compound & case & method & remark & result \\
\hline
OH-terminated α-Al₂O₃(0001) with 15.3 bridging OH nm⁻² & those unreacted O-H bonds that were held in place (16 per cell) around the step O-H* + SiMe3(NMe2) → O-SiMe3* + HNMe2, A_cell = 1.4 nm² & finite-field PBEsol & not checked against measurements; each bond is taken as a local mode & summed infrared intensity of their stretches (before the step, field normal to the surface) 85 km/mol \\
α-cristobalite SiO₂(101) with a single-silanol density of 4.9 nm⁻² & those unreacted O-H bonds that were held in place (5 per cell) around the step O-H* + GaMe3 → O-GaMe2* + CH4, A_cell = 1.6 nm² & finite-field PBEsol & not checked against measurements; the product may have lower forms; each bond is taken as a local mode & summed infrared intensity of their stretches (after the step, field normal to the surface) 29 km/mol \\
TiN(111), with a full layer of O in the places of the next N, and H on one O in three & those unreacted O-H bonds that were held in place (3 per cell) around the step O-H* + SiMe3(NMe2) → O-SiMe3* + HNMe2, 0.9 nm² cell & finite-field PBEsol & not checked against measurements; an idealized termination; each bond is taken as a local mode & summed infrared intensity of their stretches (before the step, field normal to the surface) 126 km/mol \\
otherwise H-covered Si(110) & those unreacted Si-H bonds that were held in place (9 per cell) around the step SbH3(g) → SbH2* + H* (at two bonded surface atoms (bare Si and bare Si)), 1.3 nm² cell & finite-field PBEsol & not checked against measurements; the product may have lower forms; each bond is taken as a local mode & summed infrared intensity of their stretches (after the step, field normal to the surface) 50 km/mol \\
amorphous InGaZnO4 with 6.9 OH per nm² & those unreacted O-H bonds that were held in place (5 per cell) around the step O-SiH2(NHtBu)* + H2O → O-SiH2(OH)* + tBuNH2 (earlier: SiH2(NHtBu)2 binds at O-H and loses NHtBu as tBuNH2), 1.2 nm² cell & finite-field PBEsol & not checked against measurements; one small patch, and a learned potential made the glass; the product may have lower forms; each bond is taken as a local mode & summed infrared intensity of their stretches (after the step, field normal to the surface) 76 km/mol \\
β-Si₃N₄(0001) surface terminated with 6.0 NH₂ and 6.0 NH per nm² & those unreacted N-H bonds that were held in place (23 per cell) around the step N-H* + SiCl4 → N-SiCl3* + HCl, A_cell = 1.5 nm² & finite-field PBEsol & not checked against measurements; each bond is taken as a local mode & summed infrared intensity of their stretches (before the step, field normal to the surface) 214 km/mol \\